DFT results

## Al1 N1 Ti2 [P6<sub>3</sub>/mmc], Sc<sub>Al</sub>
r2SCAN meta-GGA results
magnetic moment of Sc: 0 μB
relaxation volume: 6.8 Å³
shortest Sc-Ti distance: 2.87 Å
shortest Sc-Al distance: 2.99 Å